| crystal | case | theory | lowest Wiberg bond index (WBI) among the Zn–carboxyl O bonds | largest Wiberg bond index between Zn and a carboxyl O of the ligand | lowest Zn–N(amino) Wiberg bond order | maximum Zn–N_amine Wiberg bond order to the ligand |
|---|---|---|---|---|---|---|
| aqueous [Zn(C10H13N2O8)]⁻ | distorted octahedral, singlet, ligand bound by 2 amine N and 4 carboxyl O, protonated at carboxyl O; ligand, in any protonation state: ethylenediaminetetraacetate | ωB97M-V/SMD//B3LYP-D4 with no outer waters | 0.07 | 0.14 | 0.09 | 0.10 |